Formula & Symmetry & Theory & Remark & Formation enthalpy [eV per atom] \\
\hline
MoSiC$_2$ & P-4m2 & r²SCAN & doubtful: it includes the strain energy of another functional's geometry & 0.36 \\
TaS (tantalum monosulfide) & P-6m2 & GGA-PBEsol & - & -0.86 \\
TiCaO$_2$S & P3m1 & r²SCAN & doubtful: it includes the strain energy of another functional's geometry & -2.80 \\
Y2TaNbO8 & Immm & GGA-PBEsol & - & -3.18 \\